{"formula": "pristine mixed-dimer-terminated InP(001)-2×4", "case": "reaction H2S(g) → SH* + H* (dissociative adsorption; SH goes to the In atom and H to the P atom) at the two atoms of one dimer (bare In and bare P), in-plane supercell area 2.77 nm²", "xc": "r²SCAN+rVV10", "transition-state interatomic distance of the S–In bond made in the reaction [Å]": 2.67, "transition-state interatomic distance of the H–P bond made in the reaction [Å]": 1.74, "TS bond length of the S–H bond that is cleaved [Å]": 1.66, "lower bound on ν_imag at the transition state [cm-1]": 722}